Computed values

RPA@r2SCAN gives BaCaAsP (P3m1) an energy of mixing from BaCaAs2 and BaCaP2 in the P-6m2 structure of 8.630 meV/atom.